- gas-phase protolysis MoH2(EtCp)2 + CH3OH → MoH2(CH3O)(EtCp) + EtCpH, EtCpH: 1-ethylcyclopentadiene: ωB97X-D3(BJ) Mo-O distance (new bond in the first product) 1.83 Å, Mo-O Mayer bond order (new bond in the first product) 0.94, Hirshfeld charge on the Mo in the first product 0.45 e, H-C distance (new bond in the second product) 1.11 Å, H-C Mayer bond order (new bond in the second product) 0.92
- gas-phase ligand exchange between AlF3 and In(CH3)3 to form Al(CH3)F2 and In(CH3)2F: ωB97X-D3(BJ) Al-F distance (reacting bond in the first reactant) 1.64 Å, Al-F Mayer bond order (reacting bond in the first reactant) 1.15, Hirshfeld charge on the Al in the first reactant 0.86 e, In-C distance (reacting bond in the second reactant) 2.15 Å, In-C Mayer bond order (reacting bond in the second reactant) 1.03, Hirshfeld charge on the In in the second reactant 0.60 e
- tetragonal rutile SnO2, antimony substituting for tin paired with aluminum substituting for tin, charge +1, spin 1/2, about C1 symmetry, nucleus: Sn with 6 O at 2.06 to 2.11 Å, 3.67 Å from the atom with the most spin: HSE06 hybrid DFT (remark: the isotropic part lacks core polarization) principal ¹¹⁹Sn hyperfine value (smallest in size) 17.2 MHz, principal ¹¹⁹Sn hyperfine value (middle in size) 18.3 MHz, principal ¹¹⁹Sn hyperfine value (largest in size) 18.8 MHz
- neutral aqueous hydrolysis of Si(OH)2F–OSi(OH)3 (a cluster mimicking SiO2) at the Si–O bond, 2 further explicit waters, in pure water, associative path: r²SCAN-D4/SMD//B3LYP-D4 (remark: this method missed its lab check) Gibbs energy of the reactant complex relative to the separated reactants (25 °C) -5.7 kJ/mol, Gibbs energy of the first transition state relative to the separated reactants (Si-O forms, 25 °C) 26.2 kJ/mol, Gibbs energy of the first intermediate relative to the separated reactants (adduct, 25 °C) 24.8 kJ/mol, Gibbs energy of the second intermediate relative to the separated reactants (adduct, 25 °C) 46.2 kJ/mol, Gibbs energy of the third intermediate relative to the separated reactants (adduct, 25 °C) 41.8 kJ/mol, Gibbs energy of the fourth transition state relative to the separated reactants (Si-O breaks, 25 °C) 44.2 kJ/mol
- β-Ga2O3, hydrogen interstitial paired with iron substituting for gallium, on the Ga site with 6 O neighbours at a mean 2.00 Å, net spin 4 μB at charge +2 and 5 μB at charge +1: HISS (remark: the pair isn't bound at some charges; this method missed its lab check) transition level above valence band (+2/+1) 0.45 eV, transition level below conduction band (+2/+1) 4.94 eV
- elementary step SiH2Cl2* → SiHCl2* + H* on NbSi2(10-12) (Si termination) with CH3O pre-adsorbed at 7.8 per nm², 1.53 nm² cell: harmonic transition-state theory on r²SCAN+rVV10//rev-vdW-DF2 (remark: the same calculation in rev-vdW-DF2 missed its lab check on clean surfaces' barriers; the surface itself rearranges; an adsorbed state may be short-lived; it may split as it lands; the saddle has no imaginary mode on a rigid slab; the layer rearranges into a higher form than its reference, and a lower one may exist) log10 of the forward rate constant in s⁻¹ (200 °C) -4.9, log10 of the forward rate constant in s⁻¹ (300 °C) -2.3, log10 of the forward rate constant in s⁻¹ (400 °C) -0.4
- In-Ga-O in the amorphous phase (In:Ga at. ratio 1:2), Ga atom (bonded to 5 O; 3.09 Å from the defect) at an O vacancy holding one H (charge -1; as H on metal; the missing O was bonded to 3 Ga; nearest metals Ga at 2.0 Å, Ga at 2.0 Å, Ga at 2.6 Å, In at 3.2 Å and Ga at 3.3 Å): r2SCAN meta-GGA (remark: not checked against measurements; a learned potential made the glass; metals trap two of the electrons, and in HSE06 such forms are almost never as stable as charge +1; without the cell's charged background, about 0.2 eV higher per unit of positive charge; with the core hole its sign may differ) initial-state Ga 1s binding-energy shift (relative to its element's mean in the defect-free film) -0.42 eV, initial-state Ga 1s binding-energy shift (relative to the same atom without the defect) -0.15 eV
- amorphous phase of In-Ga-Zn-O with 3:1:1 cation stoichiometry, O atom (neighbours Zn at 2.07 Å (which has 4 O), In at 2.10 Å (5 O), In at 2.27 Å (4 O), In at 2.29 Å (6 O); 1.7 Å from the defect) at an O vacancy (charge +2; the missing O was bonded to 2 In and 2 Zn; nearest metals In at 2.0 Å, In at 2.2 Å, Zn at 2.6 Å, Zn at 2.9 Å and Zn at 3.1 Å), 1 eV broadening, energy scale calibrated to ZnO's measured peak: LAK with a full core hole on r²SCAN geometries (remark: such values missed their lab check; a learned potential made the glass; includes a lasting rearrangement of the glass) onset of the O K-edge absorption (where the cross-section reaches 0.25 Mb) 531.12 eV, centroid of the O K-edge absorption (over 528 to 548 eV) 538.26 eV, peak energy of the O K-edge absorption (1st of 4 peaks) 532.6 eV, peak energy of the O K-edge absorption (2nd of 4 peaks) 535.1 eV, peak energy of the O K-edge absorption (3rd of 4 peaks) 539.3 eV, peak energy of the O K-edge absorption (4th of 4 peaks) 544.7 eV
- zinc-blende GaP in F-43m, Sc on Ga's site, charge 0: r2SCAN meta-GGA Bader charge of P (mean over 4 atoms 2.5 Å from the defect's centre) -1.03 e, Bader charge of Ga (mean over 11 atoms 3.9 Å from the defect's centre) 0.80 e, Bader charge of P (mean over 4 atoms 4.5 Å from the defect's centre) -0.80 e, Bader charge of Ga (one atom 5.4 Å from the defect's centre) 0.80 e
- reaction Ir(cod)(Cp)* → Ir(cod)* + (Cp)* on Ir(111) precovered with 1.2 (Cp) per nm², 1.61 nm² cell, cod: 1,5-cyclooctadiene: harmonic transition-state theory on r²SCAN+rVV10//rev-vdW-DF2 (remark: the same calculation in rev-vdW-DF2 missed its lab check on clean surfaces' barriers; DFT didn't follow the whole path; may be too fast, as any rise to the separated fragments isn't counted) log10 of the forward rate constant in s⁻¹ (200 °C) 0.6, log10 of the forward rate constant in s⁻¹ (300 °C) 2.6, log10 of the forward rate constant in s⁻¹ (400 °C) 4.1
- Ga-Zn-O in the amorphous phase (Ga:Zn at. ratio 1:5), Zn atom (bonded to 4 O; 3.92 Å from the defect) at an O vacancy holding two H (charge 0; as two H on metals; the missing O was bonded to 1 Ga and 3 Zn; nearest metals Zn at 1.6 Å, Ga at 2.0 Å, Zn at 2.2 Å, Zn at 2.3 Å and Ga at 3.3 Å): r2SCAN meta-GGA (remark: not checked against measurements; a learned potential made the glass; with the core hole its sign may differ) initial-state Zn 1s binding-energy shift (relative to its element's mean in the defect-free film) -0.19 eV, initial-state Zn 1s binding-energy shift (relative to the same atom without the defect) -0.10 eV
- bare α-quartz SiO2(0001), closed by siloxane bridges, etch step (*O)3SiF + HF(g) → (*O)2SiF2 + *OH (HF breaking the Si-O back bond; once the site has reacted with 1 HF), 1.44 nm² cell: rev-vdW-DF2//r²SCAN+rVV10 (remark: r2SCAN+rVV10 missed its lab check on barriers) activation barrier (from the adsorbed state) 1.11 eV, transition-state energy (relative to the separated reactants) 0.81 eV, reverse barrier 0.63 eV
- cleavage of the Si–O bond in the Hf silicate model cluster SiF3-OHf(OH)3 by aqueous HF in the presence of H3O⁺, 3 further explicit waters, etchant at 1 mol/L, its parts already together, an alternative to the lowest path found, associative path: ωB97M-V/C-PCM//B3LYP-D4 (remark: this method missed its lab check; the metal has fewer neighbors than in many solids, so may react far more easily than its film; the metal may hold too few waters; forms with a further bridge, which can be much lower, were left out) Gibbs energy barrier at 25 °C (largest rise from the reactants or any minimum reached first) 42.8 kJ/mol
- amorphous phase of In-Ga-Zn-O with 10:1:1 cation stoichiometry, Zn atom (bonded to 4 O; 2.81 Å from the defect) at interstitial H (charge +1; as a hydroxyl; nearest metals In at 2.8 Å, Zn at 2.8 Å, In at 2.9 Å, Ga at 3.4 Å and In at 3.7 Å): LAK on r²SCAN geometries (remark: such values missed their lab check; a learned potential made the glass; includes a lasting rearrangement of the glass) quadrupole coupling C_Q of ⁶⁷Zn 32.2 MHz
- clean InAs(110) surface, reaction Te(C2H5)2(g) → TeC2H5* + C2H5* (dissociative adsorption; TeC2H5 goes to the In atom and C2H5 to the As atom) at two bonded surface atoms (bare In and bare As), 1.57 nm² cell: HSE06-D3(BJ)//r²SCAN+rVV10 (remark: not checked against measurements) adsorption energy before reaction (negative if bound) -1.62 eV, reaction energy (from the separated reactants to the product) -1.85 eV
- diamond-cubic Ge in Fd-3m, interstitial Ti, at the measured lattice, charge +2, spin 1, about C3v symmetry, nucleus: Ge with 4 Ge at 2.44 to 2.57 Å and 1 Ti at 2.58 Å, 2.58 Å from the atom with the most spin, mean of 3 alike: HSE06 hybrid DFT (remark: the isotropic part lacks core polarization) isotropic ⁷³Ge hyperfine coupling a 7.64 MHz, axial ⁷³Ge hyperfine coupling b (A∥ = a + 2b) 0.14 MHz